Tl3Mg in P6_3/mmc (-1.5% [11-20] uniaxial strain) was studied in LDA, where its unit-cell parameter c equals 5.359 Å, its volumetric mass density equals 10.50 g/cm3, its average distance from each atom to its closest neighbor equals 3.244 Å, its shortest Mg–neighbor distance in the first coordination shell equals 3.252 Å, its distance from magnesium to the furthest atom in its first coordination sphere equals 3.323 Å and its mean transverse strain ε_trans equals 0.757 %. TaTiSiGe in Pmm2 was studied in PBE, where its electronic DOS in a window of about ±0.2 eV centered on the Fermi energy equals 0.556 states/eV per atom and its mean Fermi velocity ⟨vF⟩ equals 4.963 10⁵ m/s.